Calculated properties

According to transition-state theory on r2SCAN+rVV10, the reaction OH* + APTES → C9H22NO3Si* + H2O (APTES = (3-aminopropyl)triethoxysilane) on methylated amorphous SiO2 as a model for SiOCH, with 2.8 Si–CH3 nm⁻² and 1.4 OH nm⁻² (A = 1.45 nm², P = 10 Pa) (remark: this method missed its lab check on sticking probabilities; one patch of a glass that a learned potential made; the slab may have a lower form; with estimated vibrations) has a log10 of the prefactor of the reaction from the adsorbed state in s⁻¹ (250 °C) of 11.1 and a log10 of the rate constant of the reaction from the adsorbed state in s⁻¹ (250 °C) of -4.1.